- (CH3)3CNH2 adsorbed on Rh(111) precovered with 1.3 hfac per nm², 1.57 nm² cell, hfac: hexafluoroacetylacetonate: rev-vdW-DF2 shortest N–Rh bond length between adsorbate and surface 2.15 Å, maximum C–C bond distance in the adsorbate 1.54 Å, adsorbate C–N bond length 1.51 Å